Relaxed structures from a DFT study of interstitial O at the coincidence interface of C54 TiSi2(001) with N-terminated TiN(111)

They can include metastable forms and reference structures, such as a clean host or a free molecule. Learned potentials proposed many of the starting structures, and made any amorphous part.

A slab (N76Si80Ti97), relaxed in r2SCAN with the first 59 atoms held:
253
Lattice="11.873 4.1324 0 2.3153 12.3972 0 0 0 33.91" pbc="T T F"
Ti 6.746 12.921 12.448
Ti 1.578 0.713 12.522
Ti 6.043 2.951 12.542
Ti 7.681 5.336 12.515
Ti 4.798 5.538 12.549
Ti 12.162 7.48 12.549
Ti 9.275 7.725 12.517
Ti 6.421 7.929 12.505
Ti 3.5 8.15 12.505
Ti 7.993 10.312 12.549
Ti 5.175 10.5 12.481
Ti 3.167 3.127 12.57
Ti 10.599 5.1 12.567
Ti 1.856 5.755 12.616
Ti 10.864 10.109 12.579
Ti 2.295 10.737 12.608
Ti 12.488 12.507 12.615
Ti 9.603 12.75 12.583
Ti 11.27 15.127 12.567
N 4.554 2.164 13.589
N 1.678 2.338 13.645
N 10.671 6.753 13.614
N 7.794 7.007 13.595
N 2.052 7.411 13.627
N 6.182 4.607 13.705
N 6.521 9.55 13.667
N 10.901 11.841 13.749
N 5.36 12.186 13.702
N 9.073 4.479 13.825
N 9.327 9.389 13.814
N 3.772 9.729 13.78
N 8.017 12.063 13.768
N 2.46 12.357 13.805
N 9.78 14.42 13.758
N 12.162 9.112 13.855
N 12.675 14.261 13.866
N 3.288 4.793 14.218
N 4.884 7.175 14.187
Si 6.691 12.444 15.05
Si 4.202 8.616 15.145
Ti 4.228 11.303 15.128
Ti 9.151 11.1 15.164
Ti 4.386 2.995 15.349
Si 9.044 5.598 15.298
Si 4.327 5.831 15.348
Ti 6.818 7.095 15.321
Ti 11.35 15.359 15.311
Si 1.913 1.937 15.376
Si 6.701 4.378 15.406
Ti 11.506 7.205 15.37
Si 9.211 8.439 15.38
Si 6.61 9.917 15.395
Si 11.436 12.152 15.444
Si 13.279 13.705 15.445
Si 9.079 14.273 15.39
Si 11.72 4.642 15.452
Ti 1.909 7.104 15.523
Si 11.635 9.757 15.483
Si 2.072 4.324 15.581
N 0.057 0.026 6.519
N 4.558 2.206 6.512
N 1.672 2.425 6.519
N 9.057 4.37 6.523
N 6.173 4.591 6.523
N 3.288 4.813 6.53
N 10.67 6.77 6.522
N 7.788 6.981 6.512
N 4.9 7.196 6.518
N 2.02 7.417 6.542
N 12.283 9.168 6.538
N 9.408 9.379 6.518
N 6.522 9.592 6.503
N 3.632 9.807 6.517
N 11.026 11.769 6.539
N 8.145 11.99 6.509
N 5.254 12.208 6.5
N 12.634 14.158 6.536
N 9.763 14.379 6.526
Ti 3.053 1.477 7.331
Ti 12.047 5.822 7.349
Ti 9.166 6.039 7.343
Ti 6.284 6.261 7.342
Ti 7.902 8.651 7.332
Ti 5.017 8.867 7.333
Ti 9.516 11.044 7.347
Ti 6.636 11.263 7.317
Ti 3.754 11.476 7.332
Ti 8.251 13.658 7.337
Ti 7.55 3.651 7.351
Ti 4.667 3.869 7.351
Ti 1.787 4.086 7.361
Ti 3.4 6.478 7.363
Ti 10.783 8.431 7.354
Ti 2.137 9.083 7.37
Ti 12.395 10.826 7.383
Ti 11.133 13.433 7.368
Ti 12.748 15.825 7.355
N 1.559 0.751 8.874
N 6.064 2.924 8.875
N 3.172 3.153 8.88
N 10.56 5.099 8.886
N 7.687 5.311 8.879
N 4.786 5.532 8.894
N 1.904 5.752 8.906
N 12.167 7.501 8.885
N 9.288 7.712 8.881
N 6.401 7.917 8.867
N 3.519 8.138 8.886
N 10.9 10.106 8.91
N 8.029 10.32 8.867
N 5.136 10.54 8.858
N 2.256 10.748 8.889
N 12.513 12.495 8.912
N 9.646 12.714 8.891
N 6.759 12.938 8.865
N 11.265 15.103 8.9
Ti 4.561 2.234 10.019
Ti 1.671 2.424 10.042
Ti 9.066 4.371 10.035
Ti 10.677 6.762 10.038
Ti 7.778 6.968 10.024
Ti 4.897 7.191 10.023
Ti 9.405 9.376 10.03
Ti 6.517 9.588 10.017
Ti 3.638 9.8 10.035
Ti 8.145 11.987 10.008
Ti 5.25 12.2 9.985
Ti 9.764 14.391 10.037
Ti 6.174 4.596 10.07
Ti 3.294 4.816 10.069
Ti 2.022 7.401 10.095
Ti 12.288 9.164 10.065
Ti 11.027 11.773 10.091
Ti 2.378 12.409 10.059
Ti 12.65 14.152 10.068
N 6.644 11.252 11.228
N 3.058 1.486 11.259
N 7.57 3.651 11.299
N 4.665 3.881 11.309
N 1.793 4.089 11.321
N 12.067 5.813 11.29
N 9.186 6.041 11.294
N 6.273 6.253 11.291
N 3.397 6.466 11.327
N 10.784 8.45 11.298
N 7.893 8.651 11.267
N 5.026 8.847 11.255
N 2.135 9.081 11.328
N 9.498 11.059 11.322
N 3.772 11.46 11.294
N 11.13 13.45 11.332
N 8.259 13.67 11.263
N 12.772 15.82 11.328
N 12.388 10.828 11.353
Ti 3.101 9.166 17.378
Ti 7.899 9.155 17.436
Si 7.863 11.886 17.396
Ti 5.55 13.337 17.396
Ti 10.246 13.294 17.444
Ti 10.29 5.041 17.48
Ti 5.532 5.077 17.486
Si 3.235 6.427 17.524
Si 5.504 7.82 17.491
Si 10.287 10.517 17.518
Si 5.522 10.661 17.48
Si 3.065 11.888 17.492
Si 12.658 14.783 17.519
Si 0.869 2.313 17.636
Si 5.584 2.342 17.565
Si 3.191 3.651 17.575
Si 7.862 3.651 17.553
Si 7.992 6.45 17.551
Si 10.263 7.722 17.592
Ti 12.712 9.156 17.657
Si 12.581 11.836 17.681
Ti 3.186 5.063 19.634
Si 5.574 6.482 19.623
Si 3.127 7.807 19.592
Si 7.921 7.774 19.634
Ti 5.522 9.209 19.632
Si 3.169 10.578 19.631
Si 7.94 10.575 19.579
Si 5.445 11.93 19.601
Si 10.215 11.893 19.626
Ti 7.865 13.283 19.591
Ti 12.6 13.347 19.64
Ti 0.824 0.865 19.749
Si 3.194 2.321 19.699
Si 5.487 3.639 19.669
Si 10.241 3.661 19.689
Ti 7.915 5.049 19.695
Si 10.395 6.419 19.707
Ti 10.328 9.168 19.675
Si 10.254 14.719 19.673
Si 0.813 3.568 19.771
Si 12.743 10.571 19.755
Si 2.102 8.701 21.635
Si 6.777 8.486 21.729
Ti 6.712 11.221 21.726
Si 6.555 13.786 21.667
Si 9.12 4.343 21.846
Si 4.423 4.56 21.761
Si 2.045 5.552 21.848
Si 6.679 5.793 21.806
Ti 9.126 7.104 21.823
Ti 4.321 7.155 21.791
Si 11.584 8.619 21.774
Si 4.289 9.919 21.801
Si 9.094 9.856 21.787
Ti 11.486 11.306 21.806
Si 8.992 12.606 21.806
Si 11.379 13.984 21.804
Ti 6.663 2.976 21.887
Si 11.415 5.503 21.938
Ti 13.799 15.361 21.863
Ti 1.98 2.98 22.067
Si 4.358 12.627 22.052
Si 4.201 2.86 23.463
Si 1.808 7.293 23.462
Si 11.357 7.104 23.746
Si 4.795 8.655 23.749
Si 6.915 9.786 23.821
Si 6.796 4.64 23.878
Si 9.104 5.622 23.93
Si 9.132 8.563 23.938
Si 11.491 10.056 23.859
Si 9.11 13.735 23.914
Ti 6.891 7.167 24.018
Ti 9.128 11.158 24.005
Si 11.302 12.712 23.969
Si 13.73 14.09 24.04
Ti 11.23 15.304 24.024
Ti 3.473 5.291 24.135
Ti 4.502 11.112 24.222
Si 1.765 1.311 24.327
Ti 11.296 4.24 24.745
Si 1.613 3.686 24.918
Si 6.351 13.464 25.343
Ti 5.699 3.048 25.45
Ti 3.236 7.913 25.451
Si 5.504 5.616 25.712
Si 6.892 11.175 25.721
Si 1.313 6.261 25.839
Ti 11.011 8.747 25.786
Ti 8.004 5.063 26.104
Si 8.552 7.662 26.09
Si 2.856 10.422 26.137
Si 10.883 11.33 26.106
Si 10.429 6.239 26.195
Ti 12.39 13.427 26.153
Ti 8.779 12.827 26.307
Si 10.28 14.927 26.515
Si 8.885 10.196 26.685

A slab (N76OSi80Ti97), relaxed in r2SCAN with the first 59 atoms held:
254
Lattice="11.873 4.1324 0 2.3153 12.3972 0 0 0 33.91" pbc="T T F"
Ti 6.746 12.921 12.448
Ti 1.578 0.713 12.522
Ti 6.043 2.951 12.542
Ti 7.681 5.336 12.515
Ti 4.798 5.538 12.549
Ti 12.162 7.48 12.549
Ti 9.275 7.725 12.517
Ti 6.421 7.929 12.505
Ti 3.5 8.15 12.505
Ti 7.993 10.312 12.549
Ti 5.175 10.5 12.481
Ti 3.167 3.127 12.57
Ti 10.599 5.1 12.567
Ti 1.856 5.755 12.616
Ti 10.864 10.109 12.579
Ti 2.295 10.737 12.608
Ti 12.488 12.507 12.615
Ti 9.603 12.75 12.583
Ti 11.27 15.127 12.567
N 4.554 2.164 13.589
N 1.678 2.338 13.645
N 10.671 6.753 13.614
N 7.794 7.007 13.595
N 2.052 7.411 13.627
N 6.182 4.607 13.705
N 6.521 9.55 13.667
N 10.901 11.841 13.749
N 5.36 12.186 13.702
N 9.073 4.479 13.825
N 9.327 9.389 13.814
N 3.772 9.729 13.78
N 8.017 12.063 13.768
N 2.46 12.357 13.805
N 9.78 14.42 13.758
N 12.162 9.112 13.855
N 12.675 14.261 13.866
N 3.288 4.793 14.218
N 4.884 7.175 14.187
Si 6.691 12.444 15.05
Si 4.202 8.616 15.145
Ti 4.228 11.303 15.128
Ti 9.151 11.1 15.164
Ti 4.386 2.995 15.349
Si 9.044 5.598 15.298
Si 4.327 5.831 15.348
Ti 6.818 7.095 15.321
Ti 11.35 15.359 15.311
Si 1.913 1.937 15.376
Si 6.701 4.378 15.406
Ti 11.506 7.205 15.37
Si 9.211 8.439 15.38
Si 6.61 9.917 15.395
Si 11.436 12.152 15.444
Si 13.279 13.705 15.445
Si 9.079 14.273 15.39
Si 11.72 4.642 15.452
Ti 1.909 7.104 15.523
Si 11.635 9.757 15.483
Si 2.072 4.324 15.581
O 2.638 6.998 5.408
N 1.93 7.477 6.335
N 0.058 0.025 6.517
N 4.557 2.206 6.516
N 1.67 2.43 6.527
N 9.058 4.374 6.52
N 6.175 4.591 6.529
N 3.28 4.773 6.543
N 10.674 6.776 6.519
N 7.79 6.984 6.516
N 4.935 7.22 6.531
N 9.412 9.381 6.517
N 6.517 9.592 6.511
N 3.592 9.785 6.539
N 8.143 11.99 6.507
N 5.249 12.206 6.497
N 9.76 14.379 6.53
N 12.29 9.215 6.56
N 11.034 11.774 6.564
N 12.632 14.151 6.559
Ti 3.051 1.475 7.334
Ti 9.169 6.041 7.344
Ti 3.416 6.465 7.293
Ti 7.904 8.654 7.336
Ti 6.633 11.265 7.321
Ti 3.752 11.482 7.332
Ti 8.249 13.658 7.341
Ti 7.55 3.652 7.353
Ti 4.675 3.861 7.369
Ti 1.787 4.082 7.388
Ti 12.046 5.824 7.351
Ti 6.296 6.258 7.36
Ti 10.778 8.432 7.355
Ti 5.021 8.87 7.36
Ti 9.508 11.048 7.352
Ti 11.12 13.442 7.395
Ti 12.742 15.834 7.359
Ti 2.134 9.139 7.456
Ti 12.349 10.81 7.471
N 1.557 0.746 8.867
N 6.061 2.925 8.874
N 3.167 3.149 8.883
N 10.559 5.098 8.882
N 7.686 5.315 8.877
N 4.781 5.537 8.875
N 1.909 5.761 8.89
N 12.165 7.5 8.887
N 9.292 7.715 8.874
N 6.404 7.923 8.868
N 3.511 8.13 8.869
N 10.907 10.108 8.901
N 8.03 10.323 8.865
N 5.135 10.541 8.86
N 2.257 10.742 8.88
N 12.523 12.488 8.905
N 9.644 12.715 8.895
N 6.757 12.938 8.863
N 11.264 15.105 8.904
Ti 4.558 2.234 10.025
Ti 1.67 2.423 10.046
Ti 9.065 4.373 10.037
Ti 10.676 6.763 10.039
Ti 7.779 6.971 10.027
Ti 4.889 7.197 10.015
Ti 9.411 9.381 10.031
Ti 6.518 9.59 10.021
Ti 3.641 9.799 10.048
Ti 8.145 11.989 10.01
Ti 5.249 12.201 9.989
Ti 9.762 14.393 10.04
Ti 6.169 4.6 10.067
Ti 3.288 4.82 10.063
Ti 2.024 7.401 10.094
Ti 12.292 9.161 10.078
Ti 11.023 11.78 10.113
Ti 2.376 12.402 10.057
Ti 12.643 14.154 10.094
N 6.644 11.252 11.229
N 3.057 1.484 11.26
N 7.566 3.654 11.298
N 4.663 3.884 11.307
N 1.796 4.088 11.322
N 12.067 5.81 11.289
N 9.185 6.042 11.294
N 6.27 6.255 11.288
N 3.398 6.466 11.326
N 10.784 8.45 11.299
N 7.895 8.653 11.267
N 5.029 8.845 11.257
N 2.135 9.079 11.331
N 9.497 11.058 11.325
N 3.771 11.46 11.296
N 11.126 13.453 11.337
N 8.257 13.672 11.265
N 12.771 15.823 11.331
N 12.39 10.829 11.356
Ti 3.097 9.142 17.375
Ti 7.9 9.152 17.428
Si 3.059 11.848 17.445
Si 7.865 11.905 17.403
Ti 5.545 13.338 17.39
Ti 10.285 5.035 17.461
Ti 5.527 5.076 17.514
Si 3.236 6.416 17.536
Si 5.5 7.81 17.504
Si 10.285 10.533 17.512
Si 5.513 10.643 17.458
Ti 10.244 13.299 17.457
Si 12.647 14.771 17.521
Si 5.585 2.343 17.596
Si 0.862 2.352 17.589
Si 3.189 3.648 17.584
Si 7.85 3.645 17.567
Si 7.985 6.449 17.563
Si 10.255 7.731 17.559
Ti 12.715 9.176 17.662
Si 12.586 11.851 17.696
Si 7.965 10.561 19.541
Ti 0.793 0.862 19.603
Si 3.187 7.775 19.622
Si 7.88 7.785 19.637
Ti 5.539 9.217 19.631
Ti 10.324 9.165 19.633
Si 3.193 10.55 19.581
Si 5.464 11.927 19.56
Si 10.265 11.897 19.645
Ti 7.85 13.281 19.649
Si 3.21 2.284 19.717
Si 0.83 3.573 19.73
Si 5.449 3.635 19.729
Si 10.185 3.673 19.655
Ti 3.187 5.046 19.663
Ti 7.882 5.057 19.727
Si 10.333 6.42 19.652
Si 5.539 6.512 19.693
Ti 12.62 13.356 19.672
Si 10.228 14.718 19.696
Si 12.759 10.596 19.779
Si 2.141 8.648 21.627
Si 11.392 5.482 21.708
Si 11.559 8.603 21.698
Si 9.122 9.83 21.742
Ti 6.794 11.222 21.654
Si 4.277 12.536 21.678
Ti 13.773 15.336 21.742
Si 2.018 5.436 21.842
Si 6.639 5.844 21.841
Ti 9.11 7.098 21.792
Si 6.808 8.582 21.789
Si 4.353 9.984 21.81
Si 9.094 12.602 21.772
Si 6.517 13.74 21.817
Ti 6.661 3.018 21.923
Si 9.091 4.398 21.88
Si 4.358 4.587 21.904
Ti 11.498 11.249 21.887
Si 11.388 14.008 21.851
Ti 1.942 2.842 21.996
Ti 4.33 7.231 21.993
Si 11.295 7.049 23.479
Si 1.827 7.167 23.453
Si 4.273 2.852 23.565
Si 6.795 4.725 23.901
Si 9.18 8.557 23.883
Si 11.74 9.713 23.943
Si 1.979 9.758 23.851
Si 7.122 9.983 23.891
Ti 9.416 11.182 23.904
Ti 5.248 12.09 23.935
Si 9.197 13.748 23.861
Si 9.036 5.725 24.034
Ti 6.798 7.335 24.029
Ti 11.313 15.392 24.041
Si 4.881 9.221 24.062
Si 11.569 12.788 24.076
Si 13.844 16.304 24.087
Ti 2.851 4.916 24.253
Si 1.564 2.698 24.661
Ti 3.235 7.843 25.391
Si 7.491 12.857 25.439
Ti 5.934 3.075 25.486
Si 5.067 5.686 25.457
Si 3.569 10.443 25.637
Si 1.104 0.515 25.819
Ti 11.044 8.152 25.787
Ti 10.347 4.887 26.136
Si 8.293 8.259 26.094
Ti 10.131 13.074 26.133
Ti 12.855 14.376 26.109
Ti 7.611 5.578 26.16
Si 10.781 10.55 26.343
Si 8.42 10.787 26.362
Si 12.646 11.966 26.423
Si 8.354 3.183 26.648
Si 9.564 6.86 27.413

A slab (N76OSi80Ti97), relaxed in r2SCAN with the first 59 atoms held:
254
Lattice="11.873 4.1324 0 2.3153 12.3972 0 0 0 33.91" pbc="T T F"
Ti 6.746 12.921 12.448
Ti 1.578 0.713 12.522
Ti 6.043 2.951 12.542
Ti 7.681 5.336 12.515
Ti 4.798 5.538 12.549
Ti 12.162 7.48 12.549
Ti 9.275 7.725 12.517
Ti 6.421 7.929 12.505
Ti 3.5 8.15 12.505
Ti 7.993 10.312 12.549
Ti 5.175 10.5 12.481
Ti 3.167 3.127 12.57
Ti 10.599 5.1 12.567
Ti 1.856 5.755 12.616
Ti 10.864 10.109 12.579
Ti 2.295 10.737 12.608
Ti 12.488 12.507 12.615
Ti 9.603 12.75 12.583
Ti 11.27 15.127 12.567
N 4.554 2.164 13.589
N 1.678 2.338 13.645
N 10.671 6.753 13.614
N 7.794 7.007 13.595
N 2.052 7.411 13.627
N 6.182 4.607 13.705
N 6.521 9.55 13.667
N 10.901 11.841 13.749
N 5.36 12.186 13.702
N 9.073 4.479 13.825
N 9.327 9.389 13.814
N 3.772 9.729 13.78
N 8.017 12.063 13.768
N 2.46 12.357 13.805
N 9.78 14.42 13.758
N 12.162 9.112 13.855
N 12.675 14.261 13.866
N 3.288 4.793 14.218
N 4.884 7.175 14.187
Si 6.691 12.444 15.05
Si 4.202 8.616 15.145
Ti 4.228 11.303 15.128
Ti 9.151 11.1 15.164
Ti 4.386 2.995 15.349
Si 9.044 5.598 15.298
Si 4.327 5.831 15.348
Ti 6.818 7.095 15.321
Ti 11.35 15.359 15.311
Si 1.913 1.937 15.376
Si 6.701 4.378 15.406
Ti 11.506 7.205 15.37
Si 9.211 8.439 15.38
Si 6.61 9.917 15.395
Si 11.436 12.152 15.444
Si 13.279 13.705 15.445
Si 9.079 14.273 15.39
Si 11.72 4.642 15.452
Ti 1.909 7.104 15.523
Si 11.635 9.757 15.483
Si 2.072 4.324 15.581
N 0.057 0.026 6.519
N 4.558 2.206 6.512
N 1.672 2.425 6.52
N 9.057 4.37 6.523
N 6.173 4.591 6.523
N 3.288 4.813 6.53
N 10.67 6.77 6.522
N 7.788 6.981 6.512
N 4.9 7.196 6.518
N 2.019 7.417 6.542
N 12.283 9.168 6.538
N 9.408 9.379 6.518
N 6.522 9.592 6.503
N 3.632 9.807 6.517
N 11.026 11.769 6.539
N 8.145 11.99 6.509
N 5.254 12.208 6.5
N 12.634 14.158 6.536
N 9.763 14.379 6.526
Ti 3.053 1.476 7.331
Ti 12.047 5.822 7.349
Ti 9.166 6.039 7.343
Ti 6.284 6.261 7.342
Ti 7.902 8.651 7.332
Ti 5.017 8.867 7.333
Ti 9.516 11.044 7.347
Ti 6.636 11.263 7.317
Ti 3.754 11.476 7.332
Ti 8.251 13.658 7.337
Ti 7.55 3.651 7.351
Ti 4.666 3.869 7.351
Ti 1.787 4.086 7.361
Ti 3.4 6.478 7.363
Ti 10.783 8.431 7.354
Ti 2.137 9.083 7.37
Ti 12.395 10.826 7.383
Ti 11.133 13.433 7.368
Ti 12.748 15.825 7.356
N 1.559 0.751 8.874
N 6.064 2.924 8.876
N 3.172 3.153 8.881
N 10.56 5.099 8.886
N 7.687 5.311 8.88
N 4.786 5.532 8.894
N 1.904 5.752 8.906
N 12.167 7.501 8.885
N 9.288 7.712 8.881
N 6.401 7.917 8.867
N 3.519 8.138 8.886
N 10.9 10.106 8.91
N 8.028 10.32 8.868
N 5.136 10.54 8.858
N 2.256 10.748 8.89
N 12.513 12.495 8.912
N 9.646 12.714 8.892
N 6.759 12.938 8.865
N 11.265 15.103 8.901
Ti 4.561 2.233 10.02
Ti 1.672 2.425 10.042
Ti 9.067 4.371 10.035
Ti 10.676 6.762 10.038
Ti 7.778 6.968 10.024
Ti 4.897 7.191 10.023
Ti 9.406 9.376 10.03
Ti 6.518 9.588 10.017
Ti 3.637 9.8 10.036
Ti 8.146 11.988 10.008
Ti 5.249 12.2 9.985
Ti 9.764 14.391 10.037
Ti 6.175 4.596 10.07
Ti 3.294 4.816 10.069
Ti 2.022 7.402 10.095
Ti 12.289 9.164 10.065
Ti 11.027 11.773 10.091
Ti 2.378 12.409 10.059
Ti 12.651 14.152 10.069
N 6.644 11.252 11.228
N 3.059 1.485 11.259
N 7.57 3.651 11.299
N 4.665 3.881 11.309
N 1.793 4.09 11.32
N 12.067 5.813 11.29
N 9.186 6.041 11.294
N 6.273 6.252 11.291
N 3.397 6.466 11.327
N 10.784 8.451 11.299
N 7.893 8.651 11.267
N 5.026 8.847 11.256
N 2.135 9.08 11.328
N 9.498 11.059 11.322
N 3.772 11.46 11.295
N 11.129 13.45 11.332
N 8.259 13.67 11.264
N 12.772 15.82 11.328
N 12.389 10.828 11.353
Ti 3.094 9.152 17.391
Ti 7.895 9.153 17.422
Si 7.866 11.883 17.378
Ti 5.551 13.332 17.374
Ti 10.289 5.031 17.466
Ti 5.535 5.086 17.502
Si 3.234 6.436 17.543
Si 5.498 7.819 17.496
Si 10.29 10.503 17.535
Si 5.508 10.645 17.458
Si 3.06 11.861 17.469
Ti 10.242 13.287 17.456
Si 12.65 14.767 17.53
Si 0.856 2.34 17.619
Si 5.579 2.361 17.56
Si 3.201 3.668 17.56
Si 7.865 3.651 17.564
Si 7.985 6.452 17.555
Si 10.259 7.741 17.578
Ti 12.712 9.164 17.664
Si 12.578 11.835 17.701
Si 7.926 10.576 19.541
Si 3.185 2.312 19.631
Ti 3.169 5.049 19.636
Si 10.36 6.414 19.647
Si 3.113 7.794 19.646
Si 7.861 7.801 19.607
Ti 5.503 9.213 19.628
Si 3.173 10.559 19.629
Si 5.445 11.925 19.563
Si 10.269 11.877 19.646
Ti 7.899 13.275 19.555
Ti 0.792 0.873 19.669
Si 5.498 3.644 19.685
Si 10.222 3.666 19.684
Ti 7.903 5.067 19.722
Si 5.519 6.51 19.667
Ti 10.322 9.15 19.697
Ti 12.614 13.335 19.683
Si 10.294 14.715 19.68
Si 0.788 3.586 19.774
Si 12.714 10.571 19.782
Si 6.552 13.758 21.567
Ti 9.057 7.076 21.721
Si 2.067 8.63 21.726
Si 9.023 9.885 21.707
Ti 6.721 11.226 21.676
Si 4.414 4.592 21.761
Si 1.955 5.431 21.799
Si 11.414 5.734 21.839
Si 6.628 5.837 21.84
Si 6.729 8.53 21.776
Si 4.303 9.891 21.832
Si 4.37 12.6 21.764
Si 9.062 12.614 21.756
Ti 13.831 15.41 21.811
Ti 6.763 3.034 21.864
Si 9.159 4.417 21.866
Ti 4.267 7.145 21.92
Si 11.458 8.321 21.934
Ti 11.461 11.232 21.903
Si 11.419 13.981 21.867
Ti 2.041 2.887 21.979
Si 4.558 2.822 23.269
Si 1.737 7.015 23.475
Si 9.236 8.517 23.684
Si 6.641 9.926 23.801
Si 9.14 13.771 23.834
Si 6.838 4.739 23.915
Si 1.88 10.007 23.926
Ti 9.072 11.183 23.927
Si 11.437 4.282 24.002
Si 9.103 5.802 24.043
Ti 6.82 7.301 24.037
Si 4.587 8.749 24
Ti 4.478 11.477 23.992
Ti 11.348 15.418 24.032
Ti 3.24 4.779 24.131
Si 11.28 9.816 24.067
Si 11.473 12.709 24.066
Si 0.888 3.888 24.193
Si 2.731 2.266 24.876
Si 7.255 13.021 25.283
Ti 5.797 3.081 25.438
Ti 3.061 7.327 25.515
Si 5.184 5.648 25.591
Si 12.221 6.212 25.574
Si 7.909 9.172 25.636
Si 3.442 9.758 25.776
Ti 9.902 7.572 25.967
Si 3 12.011 26.135
Ti 10.019 13.044 26.108
Ti 10.227 4.808 26.232
Ti 7.684 5.541 26.192
Ti 12.736 14.2 26.217
Si 10.44 10.298 26.292
Si 12.357 11.739 26.35
Si 8.228 3.092 26.596
Si 8.171 11.274 26.624
O 9.198 6.277 27.143
